First-principles data

Crystal & Space group & Theory & Average volume per atom [Å³ per atom] \\
\hline
Ag2HgGeS2Te2 & Ama2 & r2SCAN meta-GGA & 27.5 \\
GeMn2Ni & P4/mmm & DFT-LDA & 11.2 \\